## Zr2RhNi6(001) surface (space group C2/m), 18.0 Å thin film
r2SCAN results
work function: 4.83 eV

## RuCoNi2(11-20) surface (space group R-3m), 7.6 Å thin film
mTASK results
remark: doubtful
work function: 3.53 eV

## Pd2Ga2Al(11-20) surface (space group P-3m1), 8.4 Å thin film
r2SCAN+rVV10 results
work function: 4.81 eV

## Mo3RuCo2Si3 (space group P3m1), (11-20) surface, 3.9 Å film
r2SCAN results
work function: 4.43 eV

## RuSnSe, (010) thin film, ~9 Å thick, indexed on the ordered crystal's axes, outermost Se replaced by Te
PBEsol results
work function: 4.43 eV

## TaNb4Se2S2(001) surface (space group C2/m), 20.8 Å thin film
PBEsol results
work function: 4.11 eV

## Y3Sc2(11-20) surface (space group R-3m), 6.8 Å thin film
HSEsol results
work function: 3.17 eV

## TiNb3C3(11-20) surface (space group R3m), 6.2 Å thin film
HSEsol results
work function: 3.53 eV

## Hf3Fe2Cu(110) surface (space group P4/mmm), 10.9 Å thin film
MVS results
work function: 4.25 eV

## BaPdAg2Ga4(10-10) surface (space group R-3m), 5.1 Å thin film
HSE06 results
work function: 3.61 eV

## La8Al2Ge (space group C2/m), (001) surface, 20.1 Å film
PBEsol results
work function: 2.99 eV

## FeCoAl2 (space group Fm-3m), (110) surface, 10.0 Å film
LDA results
work function: 5.02 eV

## LaGa2Al4(100) surface (space group Cmmm), 8.5 Å thin film
LDA results
work function: 4.11 eV

## NbNi3 (space group Pmmn), (001) surface, 4.5 Å film
mTASK results
remark: doubtful: the run may have ended in a false, metastable or unconverged electronic or spin state
work function: 3.62 eV

## tetragonal CeC2 (space group I4/mmm), (110) surface, 15.7 Å film
r2SCAN results
work function: 2.48 eV
lab value: CeC2 (I4/mmm): work function 2.49 eV

## Zr3RhN(110) surface (space group Cmcm), 12.5 Å thin film
r2SCAN+SOC results
work function: 3.29 eV